Computed values

| compound | space group | theory | strong-absorption onset (α = 10 μm⁻¹) [eV] | R(589 nm) [%] | index of refraction at 589 nm | extinction coefficient at 589 nm | index of refraction at 193 nm | extinction coefficient at 193 nm | experiment |
|---|---|---|---|---|---|---|---|---|---|
| LuAP | #160 | HSE06 | 6.934 | 10.19 | 1.938 | 0.000 | 2.393 | 0.024 | LuAlO3 (Pnma): refractive index = 1.94 (298 K, Ce-activated) |
| Sr2ZnF6 | #139 | PBEsol | 6.032 | 5.377 | 1.604 | 0.000 | 1.834 | 0.163 | - |